First-principles data

* Al₂SiS (space group No. 122): DFT-PBEsol (remark: without LO-TO splitting) highest-frequency Γ mode without LO–TO splitting 466 cm-1
* eta-AuSn₄ (space group No. 68), uniaxial [100] strain of +3%, laterally clamped: MACE-MPA-0 (machine-learned potential) (remark: without LO-TO splitting) highest-frequency Γ mode without LO–TO splitting 114 cm-1
* LaYSb₂B₂N₂ (space group No. 99): DFT-PBEsol V/N 18 Å3/atom
* K₂YBiS₄ (space group No. 10), uniaxial strain ε = +0.75% along [100]: DFT-PBEsol V/N 26 Å3/atom
* ZnAl2SeTe3 (space group P1): PET-MAD-S 1.6+D3(BJ) (machine-learned potential) V/N 29 Å3/atom
* LiYTe₂ (space group No. 123): DFT-PBEsol ΔE_f -1.2 eV atom⁻¹
* K₂TeSe₃ (space group No. 9): DFT-PBEsol ΔE_f -0.7 eV atom⁻¹
* In₃Sn (space group No. 59): MS-B86bl V/N 27 Å3/atom
* Na₃ZnF₆ (space group No. 146): DFT (r2SCAN) softest optical mode frequency at q = 0 (negative if unstable) 121.0 cm-1
* In₂NAs (space group No. 160), at the lattice parameters of In₂NP: HSE03 DOS near E_F (about ±0.2 eV) 0.130 states/eV per atom
* Mg₃HgO₄ (space group No. 12): PET-MAD-S 1.6 (machine-learned potential) V/N 11 Å3/atom
* Fe₇Ni (space group No. 166): DFT-PBEsol (remark: without LO-TO splitting) highest-frequency Γ mode without LO–TO splitting 288 cm-1
* CuIn₃P₂S₂ (space group No. 115): r²SCAN+D3(BJ)-ATM ΔE_f -0.5 eV atom⁻¹
* ferroelectric LiTaO₃: PET-OMat-S+D3(BJ) (machine-learned potential) directionally averaged lattice thermal conductivity κ_L at 300 K 7.376 W/m-K, phonon thermal conductivity κ_ph in the plane normal to c at 300 K 6.538 W/m-K, lattice thermal conductivity in the c direction at 300 K 9.053 W/m-K, direction-averaged lattice contribution to the thermal conductivity at 300 K with every element isotopically pure 7.392 W/m-K; vs expt.: thermal conductivity = 4.4 W/(m K) (298 K), thermal conductivity = 4.4 W/(m K) (trigonal), thermal conductivity = 4.04 W/(m K) (congruent, 48.5% Li/(Li+Ta), bulk)
* Cd₉InSb₂ (space group No. 164): hybrid DFT (HSE06) DOS near E_F (about ±0.4 eV) 0.298 states/eV per atom
* argutite (GeO₂), uniaxial strain ε = +0.8% along [110]: revM11 calculated energy band gap 9.6 eV; vs expt.: unstrained GeO2 (rutile, P42/mnm): band gap = 4.68 eV